{"formula": "cubic titanium disulfide", "sg": "Fd-3m", "xc": "PBEsol", "lattice constant a [Å]": 9.618}
{"formula": "Ba3In2P4", "sg": "C2/c", "case": "Si_P defect (site 1 of 2), 1/16 substitution", "xc": "HSE06", "lattice constant a [Å]": 14.09, "lattice constant b [Å]": 10.91, "lattice constant c [Å]": 7.121, "mean distance from the doped site to its 2 nearest neighbours [Å]": 2.667, "change in volume per atom [%]": 0.684}